First-principles data

| Compound | Symmetry | Case | Theory | Result | expt. |
|---|---|---|---|---|---|
| weissbergite (TlSbS2) | P-1 | - | PBE0 | calculated E_g (direct) 2.86 eV | smallest direct gap 1.69 eV (300 K, reflectivity) |
| Heusler Pd₂HfGa | - | - | revTPSS | E_f -0.8 eV/atom | - |
| CdI2-type iron(II) iodide | - | - | RPBE | E_f -0.1 eV/atom | formation enthalpy -116 kJ/mol (trigonal) |
| rutile manganese(II) fluoride | - | cell and ions relaxed in r2SCAN+U | LC-ωPBE | calculated bandgap energy 10.3 eV | band gap 9.0 eV (rutile) |